Simulation summary

gas-phase reaction Pt(CO)3(NH3) → Pt(CO)2(NH3) + CO
functional: ωB97M-V//PBE0-D3(BJ)
remark: not checked against measurements
G(products) − G(reactants) at 298 K and 1 bar: 12 kJ/mol
G(products) − G(reactants) at 500 K and 1 bar: -20 kJ/mol